According to LAK, the (010) surface plane of Pb2Cd2SnSe5 (space group R-3m) (8.4 Å thin film) (remark: doubtful: it includes the strain energy of another functional's geometry) has a surface energy γ of 0.2 J m-2.
According to r²SCAN+SOC, the (010) surface of PtBi2 (space group Pnnm) (10.2 Å film) has a D(E) averaged from about 0.2 eV below to about 0.2 eV above EF of 0.475 states/eV per atom.
According to HSE06, a neutral O vacancy (site 1 of 4) in NaAuS2O8 (space group P2_1/c) (48-atom simulation cell) has a calculated maximum bandgap in the neighbourhood of the Fermi energy of 2.936 eV and a calculated gap between the highest occupied and lowest unoccupied levels of 2.936 eV.
According to r²SCAN+D3(BJ)+SOC, a neutral Cd vacancy (site 3 of 3) in ordered Cd0.6Hg0.2Zn0.2S (space group P1) (30-atom cell, chemical potentials of the pure elements) (remark: doubtful: it includes the strain energy of another functional's geometry) has a formation energy E_f of 4.5 eV.